Calculated properties

[r²SCAN] HfVO4, slab model of the (001) surface, ~10 Å thick ({110} of the parent tetragonal lattice), outermost O replaced by Se (remark: doubtful): density of electronic states g(E) within roughly 0.2 eV on either side of the Fermi level = 0.116 states/eV per atom, spin polarization around the Fermi energy = 67.59 %
[SCAN+rVV10] La3Pd5Si [C2/m]: density of electronic states g(E) within roughly 0.4 eV on either side of the Fermi level = 0.477 states/eV per atom
[r²SCAN+SOC] hexagonal ZrPo [No. 194], (10-10) face, film 16.3 angstroms in thickness: density of electronic states g(E) within roughly 0.2 eV on either side of the Fermi level = 0.594 states/eV per atom
[HSE] monoclinic ordered Si0.5Ge0.5N2 [No. 14]: mixing energy relative to SiN2 and GeN2 in the Pa-3 structure = 17.18 meV/atom
[SevenNet-l3i5 (machine-learned potential)] tetragonal TiV3 [No. 129]: formation energy per atom = 0.04 eV atom⁻¹
[DFT-LDA] Sn2PtSe6 [R-3]: hole effective mass (harmonic mean over directions) = 0.301 m_0
[PET-OMAD-S (machine-learned potential)] tetragonal Ca2Ir2In [No. 127], (100) face, film 13.7 angstroms in thickness: surface energy per unit area = 1.09 J m-2
[r²SCAN-L] Sc4AgCu2Al [R-3m], neutral Cu-on-Ag antisite, 32-atom cell: density of electronic states g(E) within roughly 0.4 eV on either side of the Fermi level = 0.807 states/eV per atom
[HSE] tetragonal BaAg2Ge2 [No. 139], (100) face, film 6.8 angstroms in thickness: work function Φ = 3.65 eV
[r²SCAN] tetragonal VPd5As [No. 123], Va_Pd[0] (12-fold site), simulation box of 28 atoms: density of electronic states g(E) within roughly 0.4 eV on either side of the Fermi level = 0.551 states/eV per atom, spin polarization around the Fermi energy = 50.21 %, largest atomic spin magnetic moment = 1.986 μB
[r²SCAN] rhombohedral Ta3Mo4 [No. 166], (0001) face, film 6.5 angstroms in thickness: surface energy per unit area = 3.72 J m-2
[HSE] tetragonal Sr2Au4ZnAl3 [No. 115]: density of electronic states g(E) within roughly 0.4 eV on either side of the Fermi level = 0.396 states/eV per atom